{"formula": "hafnium tantalum selenide (Hf₄TaSe₁₀)", "sg": "C2/m", "case": "neutral hydrogen interstitial, 30-atom cell", "xc": "r2SCAN+D3(BJ)", "largest shift of a host atom [Å]": 0.264}
{"formula": "CsK2InCl6", "sg": "R3", "case": "Se substituting for Cl (site 1 of 2), 1 in 18", "xc": "DSH", "remark": "doubtful", "theoretical widest gap near the Fermi level [eV]": 4.265}
{"formula": "Pt-Bi compound PtBi₂", "sg": "P3̄m1", "case": "neutral platinum vacancy, 27-atom cell", "xc": "PBEsol", "density of states within about 0.4 eV of the Fermi level [states/eV per atom]": 0.566}
{"formula": "Mg-Ru-Ni-Ga compound MgRuNiGa", "sg": "Pmmm", "case": "neutral ruthenium on the magnesium site, 32-atom cell, from the pure elements", "xc": "r2SCAN", "formation energy [eV]": 0.86}
{"formula": "(100)-oriented LaTeSe₂O surface", "sg": "P4/nmm", "case": "8.2 Å film", "xc": "r2SCAN", "mean distance to the nearest neighbour [Å]": 2.505, "distance between the film's outermost nuclei [Å]": 6.917, "shortest distance between two atoms [Å]": 2.283}
{"formula": "cadmium mercury selenide (CdHg₂Se₃)", "sg": "Cc", "case": "mercury-site zinc (site 2 of 2), 1 in 12", "xc": "HSE06", "theoretical widest gap near the Fermi level [eV]": 0.469, "theoretical gap between filled and empty levels [eV]": 0.469}
{"formula": "La-Sc-Hf-Pt compound LaScHfPt₂", "sg": "I4̄m2", "xc": "PET-OMat-S (machine-learned potential)", "bulk modulus [GPa]": 103}
{"formula": "chromium cobalt boride (Cr₂CoB₂)", "sg": "P4/mbm", "case": "(101) slab, 6.5 Å film", "xc": "SevenNet-l3i5 (machine-learned potential)", "surface energy [J/m2]": 3.88}
{"formula": "ordered ZnS₀.₅Se₀.₅", "sg": "Cm", "case": "neutral selenium on the sulfur site (site 2 of 4), 32-atom cell, from the pure elements", "xc": "rev-vdW-DF2", "remark": "doubtful: it includes the strain energy of another functional's geometry", "formation energy [eV]": 0.59}
{"formula": "ordered IrIn₀.₅Ga₀.₅", "sg": "P4/mmm", "case": "gallium-site thallium, 1 in 8", "xc": "r2SCAN", "lattice constant a [Å]": 3.006, "lattice constant c [Å]": 6.899, "mean distance from the doped site to its 8 nearest neighbours [Å]": 2.719, "change in volume per atom [%]": 1.829}
{"formula": "LiHg₁₁Se₆Te₆", "sg": "P1", "case": "far pair", "xc": "PBEsol", "theoretical gap between filled and empty levels [eV]": 0.000}
{"formula": "titanium tantalum carbide (Ti₃Ta₂C₄)", "sg": "C2/m", "case": "(001) slab, 6.5 Å film", "xc": "HSE06", "remark": "doubtful: it includes the strain energy of another functional's geometry", "surface energy [J/m2]": 2.85}
{"formula": "(010)-oriented SrLaAuSTe₂ surface", "sg": "Cmcm", "case": "14.4 Å film", "xc": "TM", "theoretical smallest direct gap [eV]": 0.826}
{"formula": "niobium iron boride (Nb₂FeB₂)", "sg": "P4/mbm", "case": "neutral boron vacancy, 30-atom cell, from the pure elements", "xc": "HSE06", "remark": "doubtful: it includes the strain energy of another functional's geometry", "formation energy [eV]": 3.17}
{"formula": "ordered CdS₀.₅Se₀.₅", "sg": "I4₁/amd", "case": "neutral selenium vacancy, 32-atom cell, from the pure elements", "xc": "PBEsol", "formation energy [eV]": 1.74}
{"formula": "LaYPd2", "sg": "P4/mmm", "case": "neutral H interstitial, 32-atom cell, from the pure elements", "xc": "r2SCAN+rVV10", "formation energy [eV]": -0.43}